Computed values

Within HSE06-D3(BJ)//r²SCAN+rVV10, the etch step *ZnF + HF(g) → *ZnF-F + H (on 1 O), where F is shared with Zn (HF splitting its H-F bond; once the site has reacted with 1 HF) on pristine wurtzite ZnO(10-10) (1.34 nm² supercell) (remark: not checked against measurements; a barrierless path may exist; a higher saddle may lie on the way; a lower path may exist) is found to have a forward barrier from the adsorbed state of 0.67 eV, a relative TS energy (separated reactants = 0) of -0.38 eV and a back-reaction barrier of 0.60 eV.

The etch step (*O)SiF3 + CF3(g) → *OCF3 + SiF3(g) (CF3• breaking the last Si-O back bond, from the O side; once the site has reacted with 1 HF) on F-covered amorphous SiO<sub>2</sub> (4.1 F atoms/nm²) (starting geometry around one Si atom: Si-F bonds of 1.56, 1.56 and 1.57 Å, Si-O bond of 1.60 Å, in a cell of 1.45 nm²) was studied in HSE06-D3(BJ)//r²SCAN+rVV10 (remark: this method missed its lab check on barriers; one patch of a glass that a learned potential made; one site of one small amorphous model; semilocal DFT tends to lower or remove radicals' barriers; the surface is metastable, as it has a lower form), where its activation energy E<sub>a</sub>, referenced to the adsorbed state equals 2.47 eV, its transition-state energy vs. reactants at infinite separation equals 2.37 eV and its activation energy of the reverse reaction, measured from the adsorbed products equals 0.73 eV.

The reaction BCl2* → BCl* + Cl* (decomposition of an adsorbed fragment; the group's Cl moves to a surface Ge atom that is three or more bonds from its site, and its B atom bonds to a surface Ge atom that is bonded to its site) at neighbouring atoms of two dimers in one row (Ge-BCl2 and Ge-Cl) on otherwise bare Ge(001)-(2×1) (surface cell area 2.56 nm²) was studied in HSE06-D3(BJ)//r²SCAN+rVV10 (remark: r2SCAN+rVV10 missed its lab check on barriers), where its activation barrier equals 1.04 eV.

Within r²SCAN+rVV10, the etch step (*Si)2(*SiCl)SnCl → the surface without it + SnCl2(g) (SnCl2 leaving, with its neighbour's Cl; Sn in place of the reacting Si atom) on Si(100)(2×1) with two Cl atoms per dimer (one on each Si) (1.18 nm² supercell) (remark: this method missed its lab check on barriers; a structure isn't fully relaxed; for the first to leave a perfect terrace; the saddle may be that of another motion) is found to have an energy barrier of 3.99 eV and a reverse energy barrier ΔE‡ relative to an intermediate of 0.37 eV.

The reaction O-H* + AlMe2Cl → O-AlMeCl* + CH4 (first ligand exchange) on a-HfO<sub>2</sub> surface with an areal OH density of 6.7 × 10¹⁴ cm⁻² (1.19 nm² surface cell) was studied in r²SCAN+rVV10 (remark: this method missed its lab check on barriers; one patch of a glass that a learned potential made; other bonds change too), where its forward barrier from the adsorbed state equals 0.70 eV, its relative energy of the TS (separated reactants = 0) equals -1.55 eV and its reverse barrier height measured from the adsorbed product state equals 2.00 eV.

Within PBE0-D3(BJ) on r²SCAN+rVV10 geometries, the reaction Si-O + NH3 → Si-NH2 + H-O of one molecule with one Si-O bond in a-Zn<sub>2</sub>SiO<sub>4</sub> (at one 1.63 Å bond chosen for a low-energy saddle point, where the Si under attack has 4 O neighbours and the leaving O has 1 Si and 2 Zn, its other bonds lying at 112° and 141° to this one) (remark: barely checked against measurements; a learned potential made the glass; other bonds change too; probably about 0.2 eV too low, to judge by coupled cluster on molecules; the search is unsure in glasses with a metal; includes the molecule's move from another atom, where it may react more easily; the attacked bond doesn't fully break) is found to have an activation energy relative to the molecule's lowest-energy state next to the bond of 1.50 eV.

Within HSE06-D3(BJ)//r²SCAN+rVV10, the reaction O-AlBr2* + H2O → O-AlBr(OH)* + HBr (co-reactant's ligand exchange; following O-H* + AlBr3 → O-AlBr2* + HBr; the grafted Al is bonded to one O and two OH of the surface) on (0001)-oriented α-Al<sub>2</sub>O<sub>3</sub> with a hydroxylated surface, 15.3 bridge-bonded OH per nm² (surface cell area 1.37 nm²) (remark: r2SCAN+rVV10 missed its lab check on barriers; a lower path may exist; the saddle may be that of another motion) is found to have an E<sub>a</sub> (relative to the adsorbed state) of 0.66 eV, a saddle-point energy relative to the separated reactants of -0.09 eV and a reverse barrier (from the adsorbed state) of 0.33 eV.

The etch step (*N)2(*NH)SiF + HF(g) + H2O(g) → (*N)(*NH)SiF2 + *NH + H2O(g) (HF breaking the Si-N back bond (to *N), with H2O as the proton's relay) on amorphous Si3N4 with 4.3 NH2 and 4.3 NH per nm² (at the Si that starts bonded to F at 1.61, N at 1.70, N at 1.78 and N at 1.82 Å, whose 1.78 Å bond breaks, 1.16 nm² cell) was studied in rev-vdW-DF2//r²SCAN+rVV10 (remark: r2SCAN+rVV10 missed its lab check on barriers; a lower path may exist; its edge-sharing tetrahedra may be unusually reactive; one patch of a glass that a learned potential made; one site of one small amorphous model; the surface is metastable, as it has a lower form), where its forward barrier from the adsorbed state equals 1.75 eV.

The reaction CH3* → CH2* + H* (decomposition of an adsorbed fragment; the group's H moves to a surface As atom that is bonded to its site, and its C atom bonds to a surface In atom that is two bonds from its site) at two bonded surface atoms (In-CH3 and As-H) on otherwise clean InAs(110) (1.57 nm² cell) was studied in HSE06-D3(BJ)//r²SCAN+rVV10 (remark: r2SCAN+rVV10 missed its lab check on barriers), where its activation barrier equals 3.47 eV and its reverse barrier height E<sub>b</sub>,rev equals 1.49 eV.

The reaction Bi(CH3)3(g) → Bi(CH3)2* + CH3* (dissociative adsorption; Bi(CH3)2 goes to the As atom and CH3 to the Ga atom) at two bonded surface atoms (bare Ga and bare As) on bare GaAs(110) (surface cell area 1.35 nm²) was studied in HSE06-D3(BJ)//r²SCAN+rVV10 (remark: r2SCAN+rVV10 missed its lab check on barriers), where its E<sub>a</sub> (relative to the adsorbed state) equals 1.28 eV, its saddle-point energy relative to the separated reactants equals 0.10 eV, its reverse barrier height E<sub>b</sub>,rev equals 2.06 eV and its overall activation energy, largest rise from any state to a later one equals 1.28 eV.

The reaction O-H* + InCl3 → O-InCl2* + HCl (first ligand exchange) on a-InGaZnO<sub>4</sub> surface with an areal OH density of 6.9 × 10¹⁴ cm⁻² (1.16 nm² surface cell) was studied in RPBE//r²SCAN+rVV10 (remark: r2SCAN+rVV10 missed its lab check on barriers; a lower path may exist; a more strongly bound state lies off this path; one patch of a glass that a learned potential made; the gas binds more strongly elsewhere, from where a barrier would be higher), where its forward barrier from the adsorbed state equals 1.06 eV and its overall energy barrier including desorption (largest rise from any state to a subsequent one) equals 1.06 eV.

Within r²SCAN+rVV10, the ligand transfer O* + Hacnac → O-H* + acnac* (acnac = 4-iminopent-2-en-2-olate), which hands acnac to a top Ga atom (originally bonded to 3 O) on clean β-Ga<sub>2</sub>O<sub>3</sub>(010) (surface unit cell of 1.37 nm²) (remark: not checked against measurements; no saddle was found; the barrier from the intact adsorbed state is unknown; the surface is metastable, as it has a lower form) is found to have a ΔE‡ relative to the initial state of 0.00 eV.

The etch step SF6(g) → 2 F (each on 1 Ru) + SF4 (near the surface, with no covalent bond to it) (SF6 breaking its S-F bond) on clean RuO<sub>2</sub>(110) surface (surface unit cell of 1.18 nm²) was studied in rev-vdW-DF2//r²SCAN+rVV10 (remark: not checked against measurements; its electronic state is in doubt; r2SCAN+rVV10's magnetism here may be an artefact), where its activation energy E<sub>a</sub>, referenced to the adsorbed state equals 0.03 eV, its transition-state energy vs. reactants at infinite separation equals -0.35 eV, its transition-state energy relative to the final state, E<sub>TS</sub> − E<sub>FS</sub> equals 1.57 eV and its overall energy barrier (largest energy rise from any state to any later state) equals 0.03 eV.

Within HSE06-D3(BJ)//r²SCAN+rVV10, the ligand transfer F* + SiCl4 → Cl* + SiFCl3, which hands Cl to a top Hf atom (originally bonded to 6 F; already with 1 Cl in place of as many F) on (100) facet of HfF<sub>4</sub> (surface unit cell of 1.52 nm²) (remark: r2SCAN+rVV10 missed its lab check on barriers) is found to have an activation energy E<sub>a</sub>, referenced to the adsorbed state of 0.90 eV, a transition-state energy vs. reactants at infinite separation of 0.32 eV, an activation energy of the reverse reaction, measured from the adsorbed products of 0.78 eV and an overall barrier including desorption (largest rise from any state to a later one) of 0.90 eV.

Within r²SCAN+rVV10, the etch step *OH + *OH → *O + H2O(g) (H2O forming from OH and a neighbouring OH; once the site has reacted with 2 HF) on bare rutile SnO2(110) (1.29 nm² cell) (remark: not checked against measurements; sensitive to the slab's thickness; the initial surface may have a lower form) is found to have an energy barrier of 2.35 eV and an activation energy of the reverse reaction starting from the adsorbed products of 0.83 eV.

The ligand transfer F* + HCl → Cl* + HF, which hands Cl to the added Zn atom (originally bonded to 5 F) on (110) surface of ZnF<sub>2</sub> with one extra ZnF<sub>2</sub> unit (surface unit cell of 1.65 nm²) was studied in rev-vdW-DF2//r²SCAN+rVV10 (remark: r2SCAN+rVV10 missed its lab check on barriers), where its activation energy E<sub>a</sub>, referenced to the adsorbed state equals 0.02 eV, its transition-state energy vs. reactants at infinite separation equals -0.57 eV and its activation energy of the reverse reaction, measured from the adsorbed products equals 0.32 eV.

The etch step *GaF + *NH + HF(g) + HF(g) → *GaF-F + *NH-H + HF(g) (HF splitting its H-F bond over GaF and NH, with a second HF as the proton's relay) on GaN(10-10) with each surface Ga terminated by one F and each surface N by one H (0.99 nm² supercell) was studied in RPBE//r²SCAN+rVV10 (remark: not checked against measurements; a higher saddle may lie on the way; a lower path may exist; the saddle covers only a later part of the step), where its forward barrier from the adsorbed state equals 2.42 eV and its relative TS energy (separated reactants = 0) equals 2.07 eV.

Within r²SCAN+rVV10, the etch step *InCl + HCl(g) → *InCl-Cl + H (on 1 P), where Cl is shared with In (HCl splitting its H-Cl bond; once the site has reacted with 1 HCl) on clean InP(110) surface (surface unit cell of 1.47 nm²) (remark: not checked against measurements; a higher saddle may lie on the way; the saddle covers only a later part of the step) is found to have a ΔE‡ relative to the initial state of 0.77 eV and a transition-state energy vs. reactants at infinite separation of -0.75 eV.

Within rev-vdW-DF2//r²SCAN+rVV10, the etch step *RuF2 + *F → RuF3(g) (the Ru is an adatom, and takes F from the terrace) on RuAl(110) with 4.0 F per nm² on its terrace (1.00 nm² cell) (remark: not checked against measurements; a higher saddle may lie on the way; its electronic state is in doubt; r2SCAN+rVV10's magnetism here may be an artefact) is found to have an activation barrier of 1.02 eV and an activation energy of the reverse reaction, measured from the adsorbed products of 0.15 eV.

Within HSE06-D3(BJ)//r²SCAN+rVV10, the reaction Br* + H* → HBr(g) (recombinative desorption) at facing atoms of two dimer rows (Ge-Br and Sn-H) on otherwise clean Ge(001)-2×1 (2.56 nm² cell) (remark: r2SCAN+rVV10 missed its lab check on barriers) is found to have an activation barrier of 0.97 eV, a reverse reaction barrier relative to the adsorbed product state of 0.04 eV and an overall energy barrier including desorption (largest rise from any state to a later one) of 1.42 eV.

The etch step (*Ge)(*GeF)(*Si)SiF + F(g) → (*Ge)(*GeF)SiF2 + *Si• (F• breaking the Si-Si back bond) on Si<sub>0.5</sub>Ge<sub>0.5</sub>(100)-(2×1) slab with every dimer atom bonded to a single F (Si site with initial d(Si–F) = 1.59 Å, d(Si–Si) = 2.36 Å, d(Si–Ge) = 2.39, 2.47 Å, 1.22 nm² supercell) was studied in rev-vdW-DF2//r²SCAN+rVV10 (remark: r2SCAN+rVV10 missed its lab check on barriers; a barrierless path may exist; its electronic state is in doubt; one random arrangement of the alloy; semilocal DFT tends to lower or remove radicals' barriers; the etchant has already bound at the start; the saddle may be that of another motion), where its ΔE‡ relative to the initial state equals 0.25 eV and its transition-state energy vs. reactants at infinite separation equals -3.19 eV.

The etch step Br2(g) → Br (on 1 C and 1 Si) + Br (on 1 Si) (Br2 breaking its Br-Br bond) on bare 4H-SiC(11-20) (1.07 nm² cell) was studied in rev-vdW-DF2//r²SCAN+rVV10 (remark: not checked against measurements), where its activation energy E<sub>a</sub>, referenced to the adsorbed state equals 0.00 eV, its transition-state energy vs. reactants at infinite separation equals -1.41 eV and its transition-state energy relative to the final state, E<sub>TS</sub> − E<sub>FS</sub> equals 0.57 eV.

Within RPBE//r²SCAN+rVV10, the etch step *NH2 + *NH → *N + NH3(g) (NH3 forming from NH2 and a neighbouring NH; once the site has reacted with 3 HBr) on bare AlN(10-10) (0.93 nm² cell) (remark: not checked against measurements; the initial surface may have a lower form) is found to have an energy barrier of 2.92 eV and an activation energy of the reverse reaction starting from the adsorbed products of 0.32 eV.

The ligand transfer F* + SiI4 → I* + SiFI3, which hands I to a top Li atom (originally bonded to 5 F) on (100) facet of LiF (surface unit cell of 1.18 nm²) was studied in HSE06-D3(BJ)//r²SCAN+rVV10 (remark: r2SCAN+rVV10 missed its lab check on barriers), where its activation energy E<sub>a</sub>, referenced to the adsorbed state equals 0.95 eV, its transition-state energy vs. reactants at infinite separation equals -0.03 eV and its activation energy of the reverse reaction, measured from the adsorbed products equals 0.22 eV.